First-principles data

Calculations on V₅CuCo₄ (P4/mmm) with r2SCAN meta-GGA yield a calculated band gap of 0.00 eV.

When VC0.5 (alloy, orthorhombic, Pbcn) is measured, the band gap is 0 eV (a metal, no gap). Calculations on divanadium carbide (P3̄m1) with HSEsol yield a calculated band gap of 0.00 eV.